Within r2SCAN+rVV10, a sheet of Sn2Pt2SSe7 (Cm) (1 layer) (remark: doubtful) is found to have an ionization potential of 5.9 eV. A sheet of Si2Te was studied in DFT (r2SCAN), where its work function equals 4.2 eV. Within DFT (r2SCAN), Pb incorporated on the Sn sublattice (11-fold site) in Pd2Sn (#189) (11.1% Pb) is found to have a lattice constant a of 7.358 Å, a lattice constant c of 3.304 Å, a mean distance from the doped site to its 11 nearest neighbours of 2.919 Å and a change in volume per atom of 1.344 %. Within optB88-vdW, a neutral native Pd interstitial in YPd2Sn (#194) (32-atom cell) is found to have a density of states within about 0.4 eV of the Fermi level of 0.519 states/eV per atom. A (11-20) film of In2AuCoSb2 (about 9 Å thick (on the ordered crystal's own axes), with Ag for the outermost In) was studied in DFT (r2SCAN) (remark: doubtful), where its work function equals 4.7 eV. Within DFT-PBEsol, BaAg4Zn4 (I4/m) is found to have a formation energy of -0.1 eV per atom. Within DFT (r2SCAN), Mg2Sc3Pd4 (P-3m1) is found to have a formation energy of -0.7 eV per atom. Within DFT-PBEsol, Mg incorporated on the Ge sublattice in GeS2 (#122) (1 in 10) is found to have a substitution energy of 0.9 eV. a (110)-oriented LiAlO2 surface (#141) (9.6 Å film) was studied in hybrid DFT (HSE06), where its ionization potential equals 6.7 eV. Within DFT-PBEsol, the (100) surface of TbIr2Ge2 (P4/nmm) (8.3 Å film) is found to have a mean distance to the nearest neighbour of 2.545 Å, a distance between the film's outermost nuclei of 6.683 Å and a shortest distance between two atoms of 2.418 Å. The (001) surface of BaCdS2 (Pnma) (6.9 Å film) was studied in hybrid DFT (HSE06) (remark: doubtful: it includes the strain energy of another functional's geometry), where its surface energy equals 0.4 J/m². Within hybrid DFT (HSE06), a neutral Ta vacancy in TiTaNb (P3m1) (27-atom cell, from the pure elements) (remark: doubtful: it includes the strain energy of another functional's geometry) is found to have a formation energy of 2.5 eV.